Calculated properties

| formula | space group | theory | remark | result |
|---|---|---|---|---|
| VPdAl2 | P4/mmm | DFT-r2SCAN | - | in-plane ρ_0 × λ (⊥ c) 12.29 10⁻¹⁶ Ω m²; ρ_0 × λ (∥ c) 10.43 10⁻¹⁶ Ω m² |
| RbFeIrAs₂ | I4̄m2 | DFT-HSE06 | doubtful | volume 22.4 A^3/atom |